Simulation summary

compound, system, theory, remark, adsorbate Ir–C bond length [Å], adsorbate C–O bond length [Å]
Ir(Me-amd)(CO)2 adsorbed on Ir(111) precovered with 5.6 NH per nm², "1.61 nm² cell, Me-amd: N,N'-dimethylacetamidinate", rev-vdW-DF2, the layer has a lower arrangement that the search missed; the search may have missed a lower arrangement of the layer, 1.86, 1.16